DFT results

optB86b-vdW run on trigonal IrSn in P-3m1, #164 finished: electronic density of states near the Fermi level (within about 0.4 eV) = 0.429 states/eV per atom
HISS run on pyroxene-type BiGaO3(001) slab, 9.9 Å thick finished: calculated lowest direct band-gap energy E_dir = 3.405 eV
GGA-PBEsol run on rhombohedral Ca4Zn2Al in R-3m, #166 finished: lowest ω_opt(Γ) (< 0 if imaginary) = 75.58 cm⁻¹
HSE06 hybrid DFT run on WMoGe2, film, in (11-20) orientation,, approximately 10 Å thick, with Si on the outermost Ge sites finished: calculated E_gap = 0.00 eV
BEEF-vdW run on rhombohedral Sr6Ga5N in R-3c, #167, neutral Sr vacancy defect (VSr), 24-atom supercell finished: electronic density of states near the Fermi level (within about 0.4 eV) = 0.372 states/eV per atom
vdW-DF2 run on orthorhombic Au4ZnGe(010) slab in Fddd, #70, 4.5 Å thick finished: electronic density of states near the Fermi level (within about 0.2 eV) = 0.443 states/eV per atom
r2SCAN+D3(BJ) run on hexagonal Ni3GaTe2 in P63/mmc, #194 finished: formation energy from the elements = -0.31 eV per atom
r2SCAN+D3(BJ)-ATM run on monoclinic Ru4SeCl9Br2 in Cm, #8, near pair (remark: doubtful: it includes the strain energy of another functional's geometry) finished: pair interaction energy (negative = attractive) = -0.017 eV
r2SCAN meta-GGA run on monoclinic HfTa2TiO8 in Cm, #8, N-for-O substitution (NO) (site 4 of 8), 1 of 24 replaced finished: electronic density of states near the Fermi level (within about 0.4 eV) = 0.195 states/eV per atom
r2SCAN meta-GGA run on CaCu2GaGe in Imm2, (100) surface, 12.0 Å film finished: average nearest-neighbor distance ⟨d_NN⟩ = 2.511 Å, extent of the slab's atomic coordinates along the surface normal = 10.22 Å, smallest interatomic separation = 2.283 Å
rMS-RPBEl run on rhombohedral Zr4SO3H4Br4 in R3m, #160 finished: conduction-band effective mass = 1.79 mₑ
PBEsol+DMFT run on cubic MgPt7 in Fm-3m, #225, Fe-for-Pt substitution (FePt) (next to 12 Pt), Fe doping level: 3.57% finished: maximum dynamically screened moment of a d shell in the paramagnetic state = 2.698 Bohr magnetons, max. instantaneous d moment = 2.907 Bohr magnetons
OFR2 run on Ta3W2 in I4/mmm, neutral Ta-on-W antisite, 25-atom cell, W-rich (remark: doubtful: it includes the strain energy of another functional's geometry) finished: formation energy = 0.39 eV
GGA-PBEsol run on SrGeN2 in I-42d, (110) surface, 8.0 Å film finished: surface energy = 1.19 J m-2
LDA+U run on delafossite YCuO2 in R-3m, #166, Co-for-Cu substitution (CoCu), 1 of 7 replaced finished: cell spin magnetic moment = 2 Bohr magnetons, largest local spin magnetic moment μ_spin = 1.976 Bohr magnetons
GGA-PBEsol run on tetragonal Rb2CoF4(001) slab in I4/mmm, #139, 20.5 Å thick finished: vacuum work function = 2.39 eV
TASK run on thortveitite-type Ca2As2O7, Sn-for-As substitution (SnAs), 1 of 6 replaced finished: cell spin magnetic moment = 1 Bohr magnetons, largest local spin magnetic moment μ_spin = 0.742 Bohr magnetons
HSE06 hybrid DFT run on tetragonal NiCuZnAl in P4mm, #99, neutral Cu vacancy defect (VCu), 32-atom supercell, referenced to the pure elements (remark: doubtful: it includes the strain energy of another functional's geometry) finished: formation energy = 0.57 eV
PET-OMat-S (machine-learned potential) run on tetragonal AgInSe2, Na-for-In substitution (NaIn), 1 of 8 replaced finished: substitution energy E_sub = 0.91 eV
r2SCAN+D3(BJ)+SOC run on Pt5Cu6Zn in Immm (remark: doubtful: it includes the strain energy of another functional's geometry) finished: formation energy from the elements = -0.20 eV per atom
r2SCAN meta-GGA run on Ti4RuAg in P4/mmm finished: electronic density of states near the Fermi level (within about 0.2 eV) = 0.522 states/eV per atom
vdW-DF-cx run on Sc3Co2Zn3 in P31m, Al substituting for Zn, 1 in 9 finished: electronic density of states near the Fermi level (within about 0.4 eV) = 0.805 states/eV per atom
BEEF-vdW run on tetragonal Ca2Ir4ZnGe3 in P-4m2, #115 finished: electronic density of states near the Fermi level (within about 0.4 eV) = 0.376 states/eV per atom
SevenNet-0 (machine-learned potential) run on PbBiO2F in P21/m, Sn substituting for Pb, 1 in 6 finished: substitution energy E_sub = -0.33 eV